Relaxed structures from a DFT study of these cases:
- Ti in place of one Al atom in the top plane of the Al-terminated NiAl(100) surface
- Ti in place of one Al atom 2.9 Å below the Al-terminated NiAl(100) surface
- Ti in place of one Al atom 5.7 Å below the Al-terminated NiAl(100) surface

They can include metastable forms, forms that only their symmetry keeps from distorting, and reference structures, such as a clean host or a free molecule. Many lattices were held, and may come from another functional. Learned potentials proposed many of the starting structures, and made any amorphous part.

A slab (39 Al, 32 Ni and 1 Ti atoms), relaxed in rev-vdW-DF2 with the first 24 atoms held:
72
Lattice="8.1419 0 0 0 8.1419 0 0 0 25" pbc="T T F"
Al 2.035 0 5.5
Al 6.106 0 5.5
Al 0 2.035 5.5
Al 4.071 2.035 5.5
Al 2.035 4.071 5.5
Al 6.106 4.071 5.5
Al 0 6.106 5.5
Al 4.071 6.106 5.5
Ni 0 0 6.939
Ni 4.071 0 6.939
Ni 2.035 2.035 6.939
Ni 6.106 2.035 6.939
Ni 0 4.071 6.939
Ni 4.071 4.071 6.939
Ni 2.035 6.106 6.939
Ni 6.106 6.106 6.939
Al 2.035 0 8.379
Al 6.106 0 8.379
Al 0 2.035 8.379
Al 4.071 2.035 8.379
Al 2.035 4.071 8.379
Al 6.106 4.071 8.379
Al 0 6.106 8.379
Al 4.071 6.106 8.379
Ni 0 0 9.836
Ni 4.071 0.001 9.837
Ni 2.036 2.035 9.837
Ni 6.105 2.035 9.837
Ni 0 4.071 9.836
Ni 4.071 4.07 9.837
Ni 2.035 6.107 9.836
Ni 6.106 6.107 9.836
Al 0 2.035 11.254
Al 4.071 2.036 11.259
Al 2.034 4.072 11.258
Al 6.107 4.072 11.258
Al 0 6.106 11.261
Al 4.071 6.107 11.254
Al 2.034 8.141 11.258
Al 6.107 8.141 11.258
Ni 0 0.003 12.681
Ni 4.071 0 12.679
Ni 2.035 2.036 12.679
Ni 6.107 2.036 12.679
Ni 0 4.068 12.68
Ni 4.071 4.072 12.679
Ni 2.038 6.106 12.681
Ni 6.103 6.106 12.681
Al 0 2.036 14.126
Al 4.071 2.036 14.118
Al 2.034 4.072 14.139
Al 6.108 4.072 14.139
Al 0 6.105 14.134
Al 4.071 6.107 14.126
Al 2.035 8.141 14.139
Al 6.108 8.141 14.139
Ni 4.071 0.001 15.607
Ni 2.036 2.036 15.606
Ni 6.108 2.036 15.606
Ni 0 4.116 15.603
Ni 4.071 4.073 15.605
Ni 1.988 6.106 15.601
Ni 6.153 6.106 15.6
Ni 0 8.092 15.598
Al 0.001 2.031 16.949
Al 4.072 2.038 16.943
Al 4.071 6.107 16.949
Al 2.031 4.076 17.029
Al 6.112 4.077 17.029
Al 2.031 8.138 17.029
Al 6.111 8.137 17.029
Ti 0 6.111 17.258

A slab (39 Al, 32 Ni and 1 Ti atoms), relaxed in rev-vdW-DF2 with the first 24 atoms held:
72
Lattice="8.1419 0 0 0 8.1419 0 0 0 25" pbc="T T F"
Al 2.035 0 5.5
Al 6.106 0 5.5
Al 0 2.035 5.5
Al 4.071 2.035 5.5
Al 2.035 4.071 5.5
Al 6.106 4.071 5.5
Al 0 6.106 5.5
Al 4.071 6.106 5.5
Ni 0 0 6.939
Ni 4.071 0 6.939
Ni 2.035 2.035 6.939
Ni 6.106 2.035 6.939
Ni 0 4.071 6.939
Ni 4.071 4.071 6.939
Ni 2.035 6.106 6.939
Ni 6.106 6.106 6.939
Al 2.035 0 8.379
Al 6.106 0 8.379
Al 0 2.035 8.379
Al 4.071 2.035 8.379
Al 2.035 4.071 8.379
Al 6.106 4.071 8.379
Al 0 6.106 8.379
Al 4.071 6.106 8.379
Ni 2.041 2.035 9.832
Ni 6.101 2.035 9.832
Ni 0 4.076 9.832
Ni 4.071 4.074 9.842
Ni 2.039 6.106 9.842
Ni 6.103 6.106 9.842
Ni 0 8.136 9.832
Ni 4.071 8.139 9.842
Al 2.031 0.004 11.263
Al 6.11 0.004 11.262
Al 0 2.036 11.251
Al 4.071 2.036 11.255
Al 2.032 4.067 11.262
Al 6.11 4.067 11.262
Al 0 6.106 11.255
Al 4.071 6.106 11.269
Ni 0 -0.001 12.692
Ni 2.036 2.036 12.692
Ni 6.105 2.036 12.692
Ni 0 4.072 12.692
Ni 4.071 4.072 12.682
Ni 2.036 6.106 12.682
Ni 6.105 6.106 12.682
Ni 4.071 8.141 12.682
Al 4.071 2.036 14.146
Al 2.044 4.08 14.149
Al 6.098 4.08 14.149
Al 0 6.106 14.146
Al 4.071 6.106 14.139
Al 2.044 8.133 14.149
Al 6.098 8.133 14.149
Ti 0 2.036 14.158
Ni 4.07 4.08 15.644
Ni 2.044 6.106 15.645
Ni 6.097 6.107 15.645
Ni 4.071 8.133 15.644
Ni 2.038 2.035 15.655
Ni 6.105 2.036 15.656
Ni -0.001 4.072 15.656
Ni 0 8.14 15.656
Al 2.033 0.003 17.022
Al 6.109 0.003 17.021
Al 0 2.035 17.046
Al 4.071 2.035 17.003
Al 2.032 4.068 17.022
Al 6.108 4.069 17.021
Al 0 6.106 17.003
Al 4.07 6.107 17.021

A slab (39 Al, 32 Ni and 1 Ti atoms), relaxed in rev-vdW-DF2 with the first 24 atoms held:
72
Lattice="8.1419 0 0 0 8.1419 0 0 0 25" pbc="T T F"
Al 2.035 0 5.5
Al 6.106 0 5.5
Al 0 2.035 5.5
Al 4.071 2.035 5.5
Al 2.035 4.071 5.5
Al 6.106 4.071 5.5
Al 0 6.106 5.5
Al 4.071 6.106 5.5
Ni 0 0 6.939
Ni 4.071 0 6.939
Ni 2.035 2.035 6.939
Ni 6.106 2.035 6.939
Ni 0 4.071 6.939
Ni 4.071 4.071 6.939
Ni 2.035 6.106 6.939
Ni 6.106 6.106 6.939
Al 2.035 0 8.379
Al 6.106 0 8.379
Al 0 2.035 8.379
Al 4.071 2.035 8.379
Al 2.035 4.071 8.379
Al 6.106 4.071 8.379
Al 0 6.106 8.379
Al 4.071 6.106 8.379
Ni 0.01 0 9.845
Ni 4.06 0 9.845
Ni 2.035 2.042 9.839
Ni 6.106 2.046 9.845
Ni 0.006 4.071 9.839
Ni 4.065 4.071 9.839
Ni 2.035 6.1 9.839
Ni 6.106 6.096 9.845
Al 2.035 0 11.274
Ti 6.106 0 11.275
Al 0.007 2.043 11.273
Al 4.063 2.043 11.273
Al 2.035 4.071 11.274
Al 6.106 4.071 11.274
Al 0.007 6.099 11.273
Al 4.063 6.099 11.273
Ni 0.01 0 12.703
Ni 4.061 0.001 12.703
Ni 2.035 2.039 12.709
Ni 6.106 2.046 12.703
Ni 0.004 4.071 12.709
Ni 4.067 4.072 12.709
Ni 2.036 6.103 12.709
Ni 6.107 6.097 12.703
Al 2.035 0 14.17
Al 6.106 0.001 14.168
Al 4.073 2.034 14.159
Al 8.139 2.032 14.159
Al 2.035 4.071 14.154
Al 6.106 4.071 14.17
Al 4.074 6.11 14.158
Al 8.14 6.109 14.159
Ni 2.034 2.038 15.649
Ni 0.002 4.069 15.65
Ni 4.069 4.074 15.65
Ni 2.037 6.104 15.65
Ni 4.064 0.003 15.662
Ni 6.105 2.044 15.662
Ni 6.108 6.1 15.661
Ni 0.007 8.14 15.661
Al 2.035 0 17.024
Al 6.106 0.001 17.011
Al 0.001 2.037 17.015
Al 4.067 2.04 17.015
Al 2.035 4.071 17.017
Al 6.106 4.073 17.024
Al 0.004 6.103 17.015
Al 4.07 6.106 17.015
